First-principles data

compound; case; theory; remark; result
NH2_ad on the ruthenium (0001) facet already bearing Cp ligands at a surface density of 1.3 nm⁻²; simulation cell of 1.59 nm² in the surface plane; rev-vdW-DF2; -; "total net Bader charge summed over the adsorbate atoms -0.36 e; ΔWF on adsorption -0.20 eV; harmonic ν_max of the adsorbate 3403 cm-1"
CH2CHC* on NiSi(010) (Ni/Si termination, cell with b < a < c); -; rev-vdW-DF2; -; "total net Bader charge summed over the adsorbate atoms -1.94 e; ΔWF on adsorption, 1.16 nm² per adsorbate -0.34 eV; harmonic ν_max of the adsorbate 3003 cm-1"
AlCl3 on CH3-passivated amorphous SiO2 with 4.1 Si-bound CH3 groups per square nanometre; coverage 0.69 × 10¹⁴ cm⁻², molecular state; r2SCAN+rVV10; one small patch, and a learned potential made the glass; "q_ads (Bader, net) 0.00 e; VL shift upon adsorption 1.04 eV"
H2 adsorbed on bare Si(100), with buckled dimers (p(2×2)); coverage 0.85 per nm², intact; r2SCAN+rVV10; -; "q_ads (Bader, net) -0.01 e; VL shift upon adsorption -0.03 eV"
GaMe3 adsorbed on fluorinated monoclinic HfO2(-111), with 18.3 F per nm²; coverage 0.76 × 10¹⁴ cm⁻², molecular state; r2SCAN+rVV10; the surface is metastable, as it has a lower form; "q_ads (Bader, net) 0.03 e; VL shift upon adsorption 0.06 eV"
Al(CH3CH(CH3)O)(N(CH3)2) adsorbed on Al-terminated γ-TiAl(110); -; rev-vdW-DF2; -; "total net Bader charge summed over the adsorbate atoms -0.81 e; ΔWF on adsorption, 1.37 nm² per adsorbate -0.88 eV; harmonic ν_max of the adsorbate 3014 cm-1"
Ta((CH3)3CN)(HN(CH3)2)(N(CH3)2)(NH2) adsorbed on N-terminated ε-TaN(10-11); -; rev-vdW-DF2; -; "total net Bader charge summed over the adsorbate atoms -0.39 e; ΔWF on adsorption, 1.96 nm² per adsorbate -1.00 eV; harmonic ν_max of the adsorbate 3476 cm-1"
AlH(CH3)2 adsorbed on the Al-terminated (001) face of θ-CuAl2 after preadsorption of 6.8 CH3 species per nm²; simulation cell of 1.46 nm² in the surface plane; rev-vdW-DF2; "the surface itself rearranges; the layer rearranges into a higher form than its reference, and a lower one may exist"; "total net Bader charge summed over the adsorbate atoms -0.37 e; ΔWF on adsorption -0.19 eV; harmonic ν_max of the adsorbate 3032 cm-1"